Within HSE06, an O vacancy in hexagonal La₂O₃ (O site with La coordination number 6 and average bond distance 2.73 Å, supercell moment 0 μB for charge +2, 1 μB for charge +1, metastable atomic arrangement for charge +2) (remark: such barriers missed their lab check, and real ones can be far lower) is found to have a Marcus capture barrier (electron capture at charge +2) of 0.41 eV. Interstitial Hf in monoclinic HfO₂ (spin-polarized, total moment 0 μB at charge state +4 and 1 μB at charge state +3) was studied in DD-r2SCAN (remark: an unsure charge correction; such barriers missed their lab check, and real ones can be far lower), where its Marcus capture barrier (electron capture at charge +4) equals 1.14 eV. Within r2SCAN, Cu on Si's site in diamond cubic Si (Fd-3m) (net spin 1 μB at charge 0 and 0 μB at charge -1) (remark: the spin is unsure; the carrier changes its orbital on the way; other motions may carry the capture; such barriers missed their lab check, and real ones can be far lower) is found to have a Marcus capture barrier (electron capture at charge 0) of 0.56 eV and a Marcus capture barrier (hole capture at charge -1) of 0.21 eV. Within HISS, Ta replacing Si in 4H-SiC (Si(k) site, total magnetization 0 μ_B (q = +1) and 1 μ_B (q = 0)) (remark: such barriers missed their lab check, and real ones can be far lower) is found to have a Marcus capture barrier (electron capture at charge +1) of 0.16 eV. Within HISS, an O vacancy in sapphire (Al₂O₃) (spin-polarized, total moment 0 μB at charge state +2 and 1 μB at charge state +1) (remark: such barriers missed their lab check, and real ones can be far lower) is found to have a Marcus capture barrier (electron capture at charge +2) of 1.97 eV, a classical capture barrier from the configuration-coordinate curves (hole capture at charge +1) of 1.04 eV and a Marcus capture barrier (hole capture at charge +1) of 0.98 eV. Within HSE06, W replacing Hf in monoclinic ordered Hf₀.₅Zr₀.₅O₂ (No. 7) (spin-polarized, total moment 2 μB at charge state -2 and 1 μB at charge state -3) (remark: one charge is never the lowest (negative U); from an extrapolated curve; such barriers missed their lab check, and real ones can be far lower) is found to have a Marcus capture barrier (electron capture at charge -2) of 0.09 eV. Zn replacing Si in α-quartz SiO₂ (spin-polarized, total moment 2 μB at charge state +2 and 1 μB at charge state +1) was studied in HISS (remark: it has rearranged away from the named sites; the same atoms are lower as another defect; the spin is unsure; the carrier changes its orbital on the way; a real capture probably passes through an excited state; such barriers missed their lab check, and real ones can be far lower), where its Marcus capture barrier (hole capture at charge +1) equals 0.11 eV. Within r2SCAN, Mg on Si's site next to a vacancy of N in β-Si3N4 (P63/m) (on the N site with 3 Si neighbours at a mean 1.73 Å, net spin 0 μB at charge +1 and 1 μB at charge 0) (remark: a lower electronic state was found; one charge is never the lowest (negative U); the carrier changes its orbital on the way; such barriers missed their lab check, and real ones can be far lower) is found to have a Marcus capture barrier (electron capture at charge +1) of 0.73 eV, a classical capture barrier from the configuration-coordinate curves (hole capture at charge 0) of 0.10 eV and a Marcus capture barrier (hole capture at charge 0) of 0.11 eV. A N vacancy paired with Sc replacing Ga in hexagonal GaN (total magnetic moment 0 μB for q = +3 and 1 μB for q = +2, metastable configuration at q = +2) was studied in HISS (remark: the pair isn't bound at some charges; one vibration describes it poorly; such barriers missed their lab check, and real ones can be far lower), where its Marcus capture barrier (electron capture at charge +3) equals 0.94 eV, its classical capture barrier from the configuration-coordinate curves (hole capture at charge +2) equals 0.02 eV and its Marcus capture barrier (hole capture at charge +2) equals 0.01 eV. Within HSE06, Si on Zr's site in monoclinic ZrO2 (P21/c) (net spin 0 μB at charge 0 and 1 μB at charge -1, in a metastable form at charge 0) (remark: other motions may carry the capture; the host also self-traps holes; from an extrapolated curve; such barriers missed their lab check, and real ones can be far lower) is found to have a Marcus capture barrier (hole capture at charge -1) of 0.92 eV. Within HISS, Al replacing Si in sinoite (Si₂N₂O) (spin-polarized, total moment 2 μB at charge state +1 and 1 μB at charge state 0) (remark: from an extrapolated curve; such barriers missed their lab check, and real ones can be far lower) is found to have a Marcus capture barrier (hole capture at charge 0) of 0.10 eV. Within DD-r2SCAN, a vacancy of Ge in zinc-blende SiGe (F-43m) (an ordered alloy, net spin 0 μB at charge 0 and 1 μB at charge -1) (remark: the same atoms are lower as another defect; the spin is unsure; such barriers missed their lab check, and real ones can be far lower) is found to have a Marcus capture barrier (electron capture at charge 0) of 0.35 eV and a Marcus capture barrier (hole capture at charge -1) of 0.18 eV. Within DD-r2SCAN, a Ti substitutional in alpha-Ge (total magnetic moment 1 μB for q = -1 and 2 μB for q = -2, metastable configuration at q = -1) (remark: it has rearranged away from the named sites; a lower state was found; one charge would lose its carrier to a band; this level is far from its measurements; such barriers missed their lab check, and real ones can be far lower) is found to have a Marcus capture barrier (electron capture at charge -1) of 0.12 eV and a Marcus capture barrier (hole capture at charge -2) of 2.35 eV. Cd replacing Al in wurtzite AlN (spin-polarized, total moment 1 μB at charge state 0 and 0 μB at charge state -1) was studied in HSE06 (remark: such barriers missed their lab check, and real ones can be far lower), where its Marcus capture barrier (hole capture at charge -1) equals 0.08 eV. Within r2SCAN, N on O's site next to a vacancy of O in InGaZnO4 (P2/m) (with its cations ordered, on the O site with 2 Ga + 2 Zn neighbours at a mean 1.99 Å and the O site with 2 Ga + 2 Zn neighbours at a mean 1.99 Å, net spin 1 μB at charge +2 and 0 μB at charge +1, in a metastable form at charge +2) (remark: the pair isn't bound at some charges; one charge would lose its carrier to a band; from an extrapolated curve; such barriers missed their lab check, and real ones can be far lower) is found to have a Marcus capture barrier (electron capture at charge +2) of 0.70 eV and a Marcus capture barrier (hole capture at charge +1) of 0.24 eV. An oxygen divacancy in wurtzite ZnO (No. 186) (spin-polarized, total moment 1 μB at charge state +1 and 0 μB at charge state 0) was studied in DD-r2SCAN (remark: one charge is never the lowest (negative U); the pair isn't bound at some charges; such barriers missed their lab check, and real ones can be far lower), where its Marcus capture barrier (electron capture at charge +1) equals 0.01 eV and its Marcus capture barrier (hole capture at charge 0) equals 0.29 eV.